Computed values

With r2SCAN, we obtain for In$_3$MgPt$_{12}$ [P4/mmm] an average net Bader charge per Mg atom of 1.66 e, an average net Bader charge per Pt atom of -0.43 e and an average net Bader charge per In atom of 1.15 e.

With r2SCAN, we obtain for Co$_5$Fe [Cmmm] a Fe 3d partial density of states at the Fermi level per eV per Fe atom of 0.36 and a Co 3d partial density of states at the Fermi level per eV per Co atom of 0.50.

Calculations on thallium(I) hexafluoroarsenate [R$\bar{3}$] with r2SCAN yield an elastic tensor component C$_{11}$ of 36.1 GPa, an elastic tensor component C$_{12}$ of 12.6 GPa, an elastic tensor component C$_{13}$ of 10.5 GPa, an elastic tensor component C$_{33}$ of 42.2 GPa, an elastic tensor component C$_{44}$ of 4.3 GPa and an elastic tensor component C$_{14}$ of 1.7 GPa.

With r2SCAN+U, we obtain for Ba$_2$O$_6$ScW [R$\bar{3}$m] a CBM effective mass of 0.82 m₀.

With r2SCAN, we obtain for KNaO$_2$Tl$_2$ [Cm] an avg. Bader vol. (K) of 19.8 Å³, an avg. Bader vol. (Na) of 10.5 Å³, an avg. Bader vol. (Tl) of 34.9 Å³ and an avg. Bader vol. (O) of 16.0 Å³.

With r2SCAN, we obtain for MgRh2Sb [I4/mmm] a reflectance dip wavelength of 510 nm and a reflectance at the dip of 43 %.

With r2SCAN, we obtain for Hf2RuRh [Fm-3m] a plasma frequency ω$_p$ of 5.34 eV, a √⟨v_F²⟩ of 4.95 ×10⁵ m/s and a product of resistivity and mean free path of 9.06 ×10⁻¹⁶ Ω m².

Calculations on TiCr5 [Cmmm] with HSE06 yield a calculated VBM–CBM gap of 0.00 eV.

With r2SCAN, we obtain for IrNPtSr$_2$ [P4/mmm] a calculated electronic band gap E$_g$ with SOC included of 0.00 eV.

Calculations on La6Ge2PSe3 [C2/m] with r2SCAN+rVV10 yield an elastic tensor component C$_{46}$ of -8.8 GPa.

With HSE06, we obtain for F$_6$NaNiRb$_2$ [I4/mmm] a calculated E$_g$^dir of 2.79 eV.

With HSE06, we obtain for TaOI2Cl [C2/m] a calculated VBM–CBM gap of 1.89 eV.

With r2SCAN+rVV10 shifted to the HSE06 gap, we obtain for C$_{11}$H$_{10}$BrNO$_2$ [P2$_1$] a refractive index extrapolated to infinite wavelength of 1.80, a high-frequency relative permittivity of 3.23, a refractive index at 589 nm of 1.85, a double refraction at long wavelengths of 0.319, an optical anisotropy Δn (589 nm) of 0.358 and an Abbe no. of 21.

Calculations on AsCaFrO$_4$ [P2$_1$/m] with r2SCAN shifted to the HSE06 gap yield a refractive index extrapolated to infinite wavelength of 1.68, a high-frequency relative permittivity of 2.82, a refractive index at 589 nm of 1.70, a double refraction at long wavelengths of 0.032, an optical anisotropy Δn (589 nm) of 0.032 and an Abbe no. of 53.

With r2SCAN, we obtain for SrCaRh2Zn [Imm2] an elastic tensor component C$_{11}$ of 118 GPa, an elastic tensor component C$_{12}$ of 86.7 GPa, an elastic tensor component C$_{13}$ of 37.0 GPa, an elastic tensor component C$_{22}$ of 126 GPa, an elastic tensor component C$_{23}$ of 43.0 GPa and an elastic tensor component C$_{33}$ of 108 GPa.

With r2SCAN+rVV10, we obtain for C$_9$H$_{16}$B$_9$NO [P$\bar{1}$] a m$_e$* (DOS) of 8.6 m₀, a conduction band effective density of states N$_c$ at room temperature of 6.3e+20 cm⁻³, a CB1–CB2 separation of 0.03 eV, a hole effective mass of 31 m₀, a DOS effective mass m*$_{DOS}$ (holes) of 18 m₀ and an effective DOS N$_v$ (T = 300 K) of 1.9e+21 cm⁻³.

Calculations on Ge$_2$La$_6$S$_3$Se [C2/m] with r2SCAN+rVV10 yield an elastic tensor component C$_{44}$ of 72.3 GPa, an elastic tensor component C$_{55}$ of 33.3 GPa, an elastic tensor component C$_{66}$ of 31.4 GPa, an elastic tensor component C$_{15}$ of 20.6 GPa, an elastic tensor component C$_{25}$ of -9.4 GPa and an elastic tensor component C$_{35}$ of -6.8 GPa.

With r2SCAN+rVV10, we obtain for GaNSr$_2$ [Pnma] an electronic DOS at the Fermi energy of 0.36 per eV per atom.

With r2SCAN+rVV10, we obtain for AgBi$_2$Ca [P4/mmm] an imaginary part of the interband dielectric function at 0.5 eV of 22, an imaginary part of the interband dielectric function at 0.75 eV of 26, an imaginary part of the interband dielectric function at 1 eV of 17, an imaginary part of the interband dielectric function at 1.25 eV of 9.4, an imaginary part of the interband dielectric function at 1.5 eV of 7.6 and an imaginary part of the interband dielectric function at 2 eV of 9.0.

Calculations on Ge$_2$MnRh$_3$ [P6$_3$/mmc] with r2SCAN yield a V$_{zz}$(Mn) of -0.92 ×10²¹ V/m², a manganese electric field gradient (EFG) asymmetry parameter of 0.00, a Mn NQCC (absolute value) of 7.34 MHz, a highest ν$_{NQR}$(Mn) of 2.20 MHz, a V$_{zz}$(Ge) of 9.21 ×10²¹ V/m² and a germanium electric field gradient (EFG) asymmetry parameter of 0.00.

Calculations on InSb$_2$Zn$_2$ [I4/mmm] with r2SCAN+rVV10 yield a shortest Zn–Sb distance of 2.72 Å and a shortest In–Sb distance of 3.46 Å.

With r2SCAN, we obtain for RhV$_{11}$ [Immm] an electronic DOS at the Fermi energy of 1.13 per eV per atom.

With HSE06, we obtain for HfN$_2$Ta [Pbcm] a calculated VBM–CBM gap of 0.00 eV.

With r2SCAN+rVV10, we obtain for Sr5As2OSe [Cmc21] a ΔH$_f$ of -1.91 eV per atom.

Calculations on Ca$_2$HfS$_4$ [Cmmm] with r2SCAN yield a modulus of rigidity (G) of 33.6 GPa, a Young's modulus E of 81.9 GPa, a lateral contraction ratio ν of 0.22, a ρ of 3.69 g/cm^3, a bulk modulus (K) of 48.1 GPa and an elastic anisotropy index Aᵁ of 0.23.

With r2SCAN, we obtain for Sc2Co2In [Cmmm] a CIELAB lightness L* of 76, a CIELAB a* (+ red, − green) of 0.00, a CIELAB b* of -1 and a CIE 1976 a,b chroma of 1.

With r2SCAN, we obtain for AlCrIr$_2$ [I4/mmm] a plasma frequency ω$_p$ of 3.00 eV, a √⟨v_F²⟩ of 3.38 ×10⁵ m/s, a product of resistivity and mean free path of 20.6 ×10⁻¹⁶ Ω m², a minimum plasma energy ħω_p of 1.80 eV, a maximum Drude plasma frequency of 4.52 eV and a ρλ along the most favorable axis of 9.81 ×10⁻¹⁶ Ω m².

With r2SCAN, we obtain for InLa$_{12}$Si$_6$ [Im$\bar{3}$] a number of interstitial electrons per formula unit of 0.79.

Calculations on Ba2Mo3As3 [P-6m2] with r2SCAN yield a real permittivity ε′ at 633 nm of 15 and an optical dielectric constant (imaginary part, 633 nm) of 13.

With HSE06, we obtain for CrF$_6$Li$_2$Mg [P1] a magnitude of the largest Cr magnetic moment within atomic spheres of 3.13 Bohr magnetons.

With HSE06, we obtain for CuKSe$_2$TeZr [Cmcm] a calculated E$_g$^dir of 0.43 eV, a calculated electronic band gap E$_g$ with SOC included of 0.33 eV and a calculated direct band gap with SOC of 0.33 eV.

With r2SCAN, we obtain for Ag$_6$CuS$_4$ [C2] an Ag 4d partial density of states at the Fermi level per eV per Ag atom of 0.16, a Cu 3d partial density of states at the Fermi level per eV per Cu atom of 0.49 and a S 3p partial density of states at the Fermi level per eV per S atom of 0.65.